Computed values

Compound & Symmetry & Case & Functional & Result \\
\hline
SSe3 & P3_121 & carriers: holes, per-atom: 0.1 & DFT (r2SCAN) & superconducting temperature with 0.1 holes per atom in r2SCAN 7.5 K; superconducting temperature by anisotropic theory with 0.1 holes per atom in r2SCAN 7.6 K; electron-phonon coupling λ with 0.1 holes per atom in r2SCAN 1.45; logarithmic mean energy of the phonons that couple with 0.1 holes per atom in r2SCAN 5.5 meV \\
In3S4 & C2/m & start: r²SCAN & G0W0 from r²SCAN & lifetime of electrons at 2 eV by G0W0 3.7 fs; inelastic mean free path of electrons at 2 eV by G0W0 1.7 nm; lifetime of holes at 2 eV by G0W0 20.6 fs; inelastic mean free path of holes at 2 eV by G0W0 5.0 nm; inelastic mean free path of electrons at 5 eV by G0W0 1.1 nm \\
In4AsTe3 & Pm-3m & - & DFT (r2SCAN) & formation energy -0.30 eV/atom \\
Mg2VO3 & Immm & - & r²SCAN+U & shear modulus 126 GPa; Young's modulus 305 GPa \\